DFT results

At the r2SCAN+rVV10 level, InZnPO4 (No. 33) shows a density of 4.45 g/cm³, an energy above competing phases of 37 meV/atom and a cohesive energy of 4.72 eV/atom.